DFT results

## Hf4 N4 V1 [I4/m]
DFT-PBEsol results
lattice constant a: 6.899 Å
lattice parameter c: 4.510 Å
volumetric mass density: 12.70 g/cm3
avg. NN distance rNN: 2.146 Å
minimum interatomic distance: 2.138 Å

## (11-20) C1 V1 Zr2 surface [P63/mmc], 8.0-Å-thick slab
DFT-r2SCAN results
remark: doubtful: the cell, or its vacuum, may be too small for this result
specific surface energy: 1.64 J/m2